compound & symmetry & system & method & remark & result \\
\hline
In2O3 in the amorphous state & - & one H2 molecule, solute at rest in its lowest-energy site in one amorphous cell, centred 2.08 Å from the nearest atom of the solute-free host, minimum solute–host separation r(H–O) = 1.89 Å & r²SCAN+rVV10 & a learned potential made the glass; for the intact gas, which may also react with the glass & net charge of the molecule from Bader analysis -0.02 e; bond length of the molecule 0.765 Å; maximum displacement d_max of any glass atom 0.20 Å; energy cost of deforming the glass 0.10 eV \\
SiH3N(CH3)2* on Si-terminated TaSi2(10-12) precovered by N(CH3)2* at 3.9 nm⁻² & - & cell cross-section 1.53 nm^2 & rev-vdW-DF2 & an adsorbed state may be short-lived; it may split as it lands & d(C–N) in the adsorbate 1.45 Å; d(N–Si) in the adsorbate 1.72 Å; maximum Si-H bond length within the adsorbate 1.50 Å \\
SiH(CH3)3(ad) → Si(CH3)3(ad) + H(ad) on Cp/Mo(110) (Cp precoverage 2.3 × 10¹⁴ cm⁻²) & - & cell cross-section 1.75 nm^2 & RPBE//rev-vdW-DF2 & an adsorbed state may be short-lived; the reactant is unbound in this method, so this means little & activation barrier relative to the adsorbed reactant 0.27 eV \\
initially clean W(100) after adsorption of 7.5 F atoms per nm² & - & removal of one surface atom as WF4(g), 0.80 nm^2 surface supercell & rev-vdW-DF2//r²SCAN+rVV10 & not checked against measurements; an upper bound; r2SCAN+rVV10's magnetism here may be an artefact & energy of removal at the most favourable site found, using surface ligands where any are needed 7.48 eV \\
MgO (magnesium oxide) & Fm-3m, #225 & Mn-for-Mg substitution (MnMg), charge +1, spin 2, about D4h symmetry, nucleus: Mn with 6 O at 1.98 to 2.17 Å, part of the defect and with the most spin & HSE06 hybrid DFT & not checked against measurements & e²Qq/h (⁵⁵Mn) -58.6 MHz; EFG asymmetry (Vxx − Vyy)/Vzz 0.00 \\
nitrogen vacancy (V_N) in the vicinity of the HfO2/GaN(0001) interface & - & 1.5 Å into the GaN from interface 1 (Ga-face (0001) GaN against HfO2), site bonded to 4 Ga & HISS & one site in one model; the defect moves or rebonds away from this site; includes a wider rearrangement of the stack; not converged with the cell's size; the same calculation in HSE06 missed its lab check & thermodynamic charge transition level ε(+3/+1) referenced to the GaN valence band maximum 1.97 eV \\
gas-phase silylation Hf(N(CH3)2)3Cp + SiH4 → Hf(N(CH3)2)3(SiH3) + CpH & - & - & ωB97M-V//ωB97X-D3(BJ) & not checked against measurements & ΔH_rxn at 298 K 169.6 kJ/mol; Gibbs free energy change for the reaction at 100 °C and 1 bar 153.3 kJ/mol; Gibbs free energy change for the reaction at 200 °C and 1 bar 149.3 kJ/mol; Gibbs free energy change for the reaction at 300 °C and 1 bar 145.2 kJ/mol; Gibbs free energy change for the reaction at 400 °C and 1 bar 141.3 kJ/mol \\
uncovered (111) face of aluminum & - & N atom (in NH2; bonded to 2 H, and to 2 Al of the surface; one of 2 alike) of the adsorbed product of the step N2H4 → NH2* + NH2* (N2H4 dissociates at its N-N bond), adsorption density 0.91 nm⁻² & RPBE ΔSCF on r²SCAN+rVV10 geometries & not checked against measurements; the product may have lower forms & work-function-corrected N 1s BE shift (adsorbate-free surface Φ added) relative to N bonded to 2 H and N in gas-phase N2H4 -3.16 eV \\
amorphous phase of In-Ga-Zn-O with 10:1:1 cation stoichiometry & - & In atom (with a share of the trapped electrons; neighbours O at 2.08, 2.11, 2.14 and 2.30 Å; nearest metal In at 2.86 Å; 1.54 Å from the defect) at an O vacancy (charge 0; the missing O was bonded to 4 In; nearest metals In at 1.5 Å, In at 1.9 Å, In at 2.4 Å, In at 2.6 Å and In at 3.7 Å) & r2SCAN meta-GGA & not checked against measurements; a learned potential made the glass; includes a lasting rearrangement of the glass; with the core hole its sign may differ & initial-state ΔBE(In 1s) vs. the In mean in the defect-free film 0.13 eV; In 1s binding energy shift in the initial-state approximation, relative to the same atom without the defect 0.55 eV \\
wurtzite AlN & P63mc & interstitial Mg, neutral & r²SCAN + T-matrix & not checked against measurements & lowest phonon scattering resonance frequency (sharp or broad) from phase-shift analysis 4.3 THz \\
rutile-phase TiO2 containing 1 Mg in place of Ti and 1 vacant O site per 8 formula units & - & most stable candidate in the search, (101) layer of P1 symmetry locked in plane to the MoO2 lattice, rutile prototype axes & r²SCAN+rVV10 & not checked against measurements; for one orientation of the dopants; the film keeps a shear from its dopants' order & a-axis length 4.620 Å; length of lattice vector b 4.849 Å; lattice constant c 2.951 Å \\
silicon-I & - & Ga–Ga complex (GaSi–GaSi), spin-polarized, total moment 1 μB at charge state -1 and 0 μB at charge state -2 & DD-r²SCAN & the pair isn't bound at some charges; such barriers missed their lab check, and real ones can be far lower & classical electron-capture energy barrier from the crossing of the configuration-coordinate curves, initial charge -1 0.00 eV; Marcus barrier for conduction-band electron capture by the -1 charge state 0.01 eV; Marcus barrier height for hole trapping at the defect with charge -2 0.56 eV \\
polar orthorhombic (Pca21) ZrO2 with Nd on 6.25% of the cation sites and compensating vacancies on 1.56% of the O sites & - & (111) thin film under -2% epitaxial strain, equal biaxial, one Zr30Nd2O63 SQS supercell, single-domain, Cartesian 1 along the longest lattice vector of the polar cell, 3 along +P with fluorite as the zero of polarization & DFT (PBEsol) & not checked against measurements; functionals disagree widely & piezoelectric strain coefficient d33,f of a clamped thin film, normal to the film plane -4.61 pm/V \\
α-cristobalite SiO2(101) surface with 4.9 single silanol groups per nm² & - & band of the O-H stretch of OH bonded to Hf (the 3rd highest in wavenumber of 3 such; one mode per cell) at the reacting site before the step Hf-O-H* + GaMe3 → Hf-O-GaMe2* + CH4 (earlier: HfCl4 binds at O-H and loses Cl as HCl, then H2O replaces the grafted group's Cl with OH, releasing HCl (three times)), supercell cross-section 1.6 nm² & r²SCAN+rVV10 & not checked against measurements & surface-normal component of the infrared intensity per cell 19 km/mol \\
zircon-type hafnium silicate & - & H–P complex (H_i–P_Si), charge -2, atom: O with 1 P at 1.60 Å and 2 Hf at 2.16 to 2.34 Å, 1.6 Å from the defect & HSE06 ΔSCF on r²SCAN geometries & such values missed their lab check & O 1s XPS chemical shift relative to the defect-free host -0.31 eV \\
Cu (copper) & Fm-3m, #225 & (100) cleavage with Ni replacing Cu atoms at the fracture plane, 3.92 Ni atoms/nm² (1 per 4 primitive surface cells), charge-neutral supercell, cleaved between atomic layers 1.79 Å apart & r²SCAN+rVV10 on r²SCAN geometries & not checked against measurements & rigid ΔW_sep per Ni atom (doped minus pure crystal) 0.41 eV; rigid-block cohesive strength estimated at the separation of maximum traction in r2SCAN 27.2 GPa; relative change in maximum cleavage stress with respect to the pristine crystal, estimated at the separation where the r²SCAN traction peaks 7.6 % \\
organosilicate glass (SiCOH) with one methyl group to each Si (modelled as Si22C22O33H66) & - & reaction Si-CH3 + H2S → Si-SH + CH4 of one molecule with one Si-CH3 bond, at one 1.85 Å bond picked for a low transition state, with the attacked Si bonded to 2 O and 2 C, and the leaving C to 3 H and 1 Si at angles of 111°, 111° and 113° to the bond & PBE0-D3(BJ) on r²SCAN+rVV10 geometries & the same calculation in r2SCAN+rVV10 missed its lab check on reaction energies; the glass is a bond-switching model & overall reaction energy from the separated molecule and glass to the reacted glass and gaseous by-product (negative if exothermic) -0.71 eV \\
surface reaction Al(C2H5)2I* → Al(C2H5)I* + C2H5* on θ-phase CuAl2(101) (Al/Cu termination) & - & - & RPBE//rev-vdW-DF2 & the barrier may be far too high, as the path may not begin at the reactant's lowest pose; no saddle was found on the path & apparent barrier along the proposed path, referenced to the gas-phase reactant -0.12 eV \\
amorphous In-Ga oxide (In:Ga = 3:1) & - & O atom (bonded to 4 In; 2.52 Å from the defect) at interstitial H (charge -1; as H on metal; nearest metals In at 1.9 Å, In at 2.0 Å, Ga at 2.7 Å, In at 3.2 Å and In at 3.2 Å) & LAK on r²SCAN geometries & such values missed their lab check; a learned potential made the glass; usually not the lowest form at this charge; includes a lasting rearrangement of the glass & ¹⁷O NMR quadrupolar coupling parameter C_Q 2.47 MHz \\
amorphous phase of In-Ga-Zn-O with 1:3:2 cation stoichiometry & - & O atom (bonded to 2 Ga and 1 Zn; 4.00 Å from the defect) at interstitial H (charge -1; as H on metal; nearest metals Zn at 1.6 Å, Ga at 1.9 Å, Ga at 2.7 Å, Zn at 2.7 Å and Zn at 3.6 Å) & r2SCAN meta-GGA & not checked against measurements; a learned potential made the glass; usually not the lowest form at this charge; without the cell's charged background, about 0.2 eV higher per unit of positive charge; with the core hole its sign may differ & initial-state ΔBE(O 1s) vs. the O mean in the defect-free film -0.01 eV; O 1s binding energy shift in the initial-state approximation, relative to the same atom without the defect -0.04 eV \\
Sb_Zn-doped Zn2SnO4 (P4122) at 6.25% site fraction, 1.5×10²¹ Sb/cm³ & - & r2SCAN cell dimensions of the dopant-free crystal, periodic neutral dopants on 4-coordinate sites with O ligands, local point group 2, spin-orbit effects excluded & LAK on r²SCAN geometries & not checked against measurements & ΔE_VBM (doped minus undoped, host cores aligned) -0.056 eV; remaining spectral weight at the top of the valence band 95 %; antimony character of the valence band edge 0.1 %; CBM shift upon doping, with host-core alignment 0.562 eV; spectral weight retained by the conduction band edge 61 %; Sb contribution to the conduction band minimum 11 % \\
Si-Br bond cleavage in Si(SiH3)3-Br (cluster model of halogen-etched Si) by aqueous OH⁻ & - & 3 additional explicit water molecules, 1 M etchant, direct pathway without adduct formation & PBE0-D3(BJ)/SMD//B3LYP-D4 & this method missed its lab check; the change with temperature is unreliable; rough, as its top isn't a saddle & log10 k (Eyring, per bond, k in s⁻¹, 80 °C, 1 M etchant) 6.3 \\
Ta (tantalum) & P42/mnm, #136 & S at a vacancy trap site, preferred of the inequivalent Ta sites, S surrounded by 8 Ta, including vacancy formation, S from H2S with evolution of H2 & r²SCAN+rVV10 on rescaled r²SCAN geometries & not checked against measurements & E_sol (no ZPE) -0.58 eV; E_sol incl. r2SCAN ZPE -0.67 eV \\
NH2/NH-terminated β-Si3N4(0001) (6.0 NH2 nm⁻², 6.0 NH nm⁻²) & - & band of the symmetric N-H stretch of hydrogen-bonded NH2 bonded to Ru and Si (one mode per cell) at the reacting site after the step Ru(dmbd)(CO)3 → Ru(dmbd)(CO)2* + CO (dmbd = 2,3-dimethylbutadiene), supercell cross-section 1.5 nm² & rev-vdW-DF2 & not checked against measurements; the product may have lower forms & surface-normal component of the infrared intensity per cell 15 km/mol \\